Simulation summary

| Compound | Symmetry | System | Theory | Remark | Surface energy [J/m2] |
|---|---|---|---|---|---|
| InMgO<sub>2</sub> (10-11) surface | R-3m | - | r2SCAN+U | perhaps lowered by a distortion | 0.10 |
| WSnNaRb<sub>2</sub>Cs<sub>2</sub>O<sub>3</sub>F<sub>9</sub> (10-11) surface | R3m | - | r2SCAN meta-GGA | - | 0.32 |
| Ir<sub>4</sub>ThCsSi<sub>4</sub> (001) surface | P4/mmm | - | r2SCAN+rVV10 | - | 0.51 |
| TiB2 | I41/amd | (103) surface | r2SCAN meta-GGA | - | 3.96 |
| Ca3Al2Te2O12 | P1 | (1-11) surface | r2SCAN meta-GGA | may be polar | 1.51 |
| Ti4Ir2O | Fd-3m | (110) surface | r2SCAN meta-GGA | - | 2.29 |
| columbite-type Nb<sub>2</sub>NiO<sub>6</sub> (211) surface | - | - | r2SCAN+U | - | 1.08 |
| Zr<sub>8</sub>Y<sub>7</sub>N<sub>16</sub> (0001) surface | R-3m | - | GGA-PBEsol | - | 0.64 |
| RhPt<sub>2</sub>Si (131) surface | Cmcm | - | r2SCAN meta-GGA | - | 1.90 |
| Th<sub>3</sub>La<sub>5</sub>Ge<sub>6</sub> (110) surface | P1 | - | r2SCAN meta-GGA | - | 1.07 |
| Zn<sub>2</sub>SiSe<sub>4</sub> (100) surface | I-4 | - | r2SCAN+rVV10 | - | 0.59 |
| LiBeGaAs2 | P-4m2 | (101) surface | r2SCAN meta-GGA | may be polar | 0.91 |
| Ir<sub>2</sub>RuTi<sub>2</sub>GeSi (013) surface | I2<sub>1</sub>2<sub>1</sub>2<sub>1</sub> | - | r2SCAN meta-GGA | - | 2.28 |
| ZrNi2Zn3 | Imm2 | (011) surface, no spin | r2SCAN meta-GGA | - | 1.74 |
| Sn<sub>2</sub>InCuCo<sub>2</sub>Ta<sub>2</sub>Hf (011) surface | Imm2 | nonmagnetic calculation | r2SCAN meta-GGA | may be polar | 2.25 |
| Ni<sub>3</sub>Mn<sub>2</sub>Si (11-20) surface | P6<sub>3</sub>/mmc | - | r2SCAN meta-GGA | - | 2.26 |